At the r²SCAN level, manganese diboride (space group P6/mmm, hexagonal) (remark: not the ground state) shows a calculated E<sub>g</sub> of 0.0 eV. Measurements on MnB2 (P6/mmm) find a band gap of 0 eV (a metal, no gap).
According to r²SCAN, PdAu (space group R-3m) (4 + 4 superlattice) has a calculated E<sub>g</sub> of 0.0 eV.
At the HSE level, K<sub>2</sub>Al<sub>2</sub>SeS<sub>3</sub> (space group Cm, monoclinic) shows a calculated E<sub>g</sub> of 2.9 eV.
At the HSE level, zinc blende ZnSe (space group F-43m, cubic) shows a calculated E<sub>g</sub> of 2.4 eV. When ZnSe (F-43m) is measured, the band gap is 2.8 eV (cubic).
At the SG4 level, LuIrAl<sub>2</sub> (space group Cmcm, orthorhombic) shows a calculated E<sub>g</sub> of 0.0 eV.
At the HSE level, Pd2CuNiIn4Bi2 (space group P3m1) (2 + 2 superlattice) shows a calculated E<sub>g</sub> of 0.0 eV.
At the HSE level, Hf<sub>3</sub>Zr<sub>3</sub>PtPd (space group R-3, rhombohedral) ((2,2) superlattice) shows a calculated E<sub>g</sub> of 0.0 eV.
At the PBEsol+D3 level, AgAuF4 (space group Pmmm) (1 + 1 superlattice) shows a calculated E<sub>g</sub> of 0.0 eV.